According to r²SCAN+rVV10, interstitial Mn in wurtzite InP (P63mc) has a relaxation volume of one Mn interstitial of 19.0 Å^3 and a change in total magnetization of the cell upon insertion of one Mn atom of 3.62 μB.
At the r²SCAN+rVV10 level, a Mn interstitial in ZnCd2Hg2Te5 (#119) (remark: with one Hg atom pushed out of its site) shows a relaxation volume of one Mn interstitial of 17.2 Å^3.